Q: What does rev-vdW-DF2//r²SCAN+rVV10 give for Zr(NMe2)4 adsorbed on Si(111), with one CH3 on each top Si atom (adsorbed as the whole molecule, 0.87 per square nanometre) (remark: not checked against measurements)?
A: The adsorption energy E_ads (negative = exothermic) is -0.50 eV.

Task: estimate the RPBE//rev-vdW-DF2 result for Ni(CO)4 on Ni/Si-terminated NiSi(111) at an initial Ni adatom coverage of 7.8 × 10¹⁴ cm⁻² (A = 1.16 nm²) (remark: the same calculation in rev-vdW-DF2 missed its lab check on clean surfaces; an adsorbed state may be short-lived; it may split as it lands).
Answer: E_ads (negative if bound) -1.30 eV

Task: estimate the rev-vdW-DF2//r²SCAN+rVV10 result for CoCp2 adsorbed on bare bixbyite Y2O3(111) (coverage 0.52 per nm², intact) (remark: not checked against measurements; partly dissociated, with a bond stretched by over 18%).
Answer: adsorption energy E_ads (negative = exothermic) -0.91 eV

Q: What does rev-vdW-DF2 give for atomically adsorbed chlorine on C-covered Al3Ti(110) (Al-terminated, initial C coverage 10.7 per nm²) (A = 1.4 nm²) (remark: this method missed its lab check on clean surfaces; the surface itself rearranges; the layer rearranges into a lower form than its reference; the layer has a lower arrangement that the search missed; may include a further rebuilding of the surface)?
A: The E_ads (negative if bound) is -4.76 eV.

Task: estimate the rev-vdW-DF2 result for Al(hfac)I2 adsorbed on Al/Cu-terminated η2-CuAl(001) (axes b < c < a) (hfac: hexafluoroacetylacetonate) (remark: this method missed its lab check).
Answer: E_ads (negative if bound) -2.95 eV and formation energy, reference states Al(s), HI(g), H2O(g), CH4(g), HF(g) and H2(g) 3.16 eV

Q: What does r²SCAN+rVV10 give for MoCl5 adsorbed on amorphous HfO2 with 6.7 F per nm² (coverage 0.84 per nm², intact) (remark: not checked against measurements; partly dissociated, with a bond stretched by over 18%; one small patch, and a learned potential made the glass; the surface is metastable, as it has a lower form; a bond of the surface opens)?
A: The adsorption energy E_ads (negative = exothermic) is -1.85 eV.

Q: What does r²SCAN+rVV10//rev-vdW-DF2 give for Al(CH3)3 adsorbed on Al-terminated Al3Ta(110) precovered with 8.6 CH3 per nm² (1.4 nm² cell) (remark: the same calculation in rev-vdW-DF2 missed its lab check on clean surfaces; an adsorbed state may be short-lived; it may split as it lands; the layer has a lower arrangement that the search missed)?
A: The E_ads (negative if bound) is -0.55 eV.

Task: estimate the RPBE//rev-vdW-DF2 result for SiCl4 adsorbed on the Si-terminated Mo3Si(110) surface precovered with 8.9 Si atoms/nm² (A = 1.35 nm²) (remark: the same calculation in rev-vdW-DF2 missed its lab check on clean surfaces).
Answer: E_ads (negative if bound) 0.25 eV and shift in adsorption energy vs. the clean surface (positive if weaker) -0.05 eV

Q: What does RPBE//rev-vdW-DF2 give for CH3CHCH2 adsorbed on Rh(100) (remark: the same calculation in rev-vdW-DF2 missed its lab check)?
A: The E_ads (negative if bound) is -0.40 eV and the formation energy relative to CH4(g) and H2(g) is 2.63 eV.

Q: What does vdW-DF2 give for RuCp2 adsorbed on Cu(100), with half a layer of Cl in fourfold hollows (c(2×2)) (adsorbed as the whole molecule, 0.99 per square nanometre) (remark: not checked against measurements; the slab relaxes otherwise than in r2SCAN+rVV10)?
A: The adsorption energy E_ads (negative = exothermic) is -0.85 eV.

Task: estimate the r²SCAN+rVV10//rev-vdW-DF2 result for SiHCl3* on acac-precovered CoSi(100) (mixed Co–Si termination, 2.6 acac ligands/nm²) (1.56 nm² cell, acac: acetylacetonate) (remark: the same calculation in rev-vdW-DF2 missed its lab check on clean surfaces; the slab's lower magnetic state isn't used).
Answer: E_ads (negative if bound) -0.55 eV

Q: What does HSE06-D3//r²SCAN+rVV10 give for ZrCp(NMe2)3 adsorbed on Ge(100)-(2×1), with one H on each dimer atom (coverage 0.78 per nm², intact) (remark: not checked against measurements; at best metastable, as a reacted form is lower in r2SCAN+rVV10)?
A: The adsorption energy E_ads (negative = exothermic) is -0.86 eV.

Task: estimate the r²SCAN+rVV10 result for Mo(CO)6 adsorbed on a free monolayer of MoS2, with one top S in 16 missing (coverage 0.72 per nm², intact) (remark: not checked against measurements; at best metastable, as a reacted form is lower in r2SCAN+rVV10).
Answer: adsorption energy E_ads (negative = exothermic) -0.46 eV

Q: What does rev-vdW-DF2 give for CH3 adsorbed on Si-terminated MnP-type RhSi(011) (axes b < a < c) precovered with 4.4 CH2CHCH2 per nm² (A = 1.58 nm²) (remark: this method missed its lab check on clean surfaces; the layer rearranges into a higher form than its reference, and a lower one may exist)?
A: The E_ads (negative if bound) is -1.95 eV and the shift in adsorption energy vs. the clean surface (positive if weaker) is 0.68 eV.

Q: What does rev-vdW-DF2 give for adsorbed AlI3 on RhAl(110) (mixed Al/Rh termination, 15.8 Rh/nm² preadsorbed) (A = 1.01 nm²) (remark: this method missed its lab check on clean surfaces; the surface itself rearranges; a bond is so stretched that an adsorbate may be little more than its pieces; an adsorbed state may be short-lived; it may split as it lands; a ligand has nearly left the adsorbed molecule)?
A: The E_ads (negative if bound) is -5.03 eV.

Task: estimate the HSE06-D3//r²SCAN+rVV10 result for aniline adsorbed on bare monoclinic ZrO2(001) (coverage 0.93 per nm², intact) (remark: the surface is metastable, as it has a lower form).
Answer: adsorption energy E_ads (negative = exothermic) -1.64 eV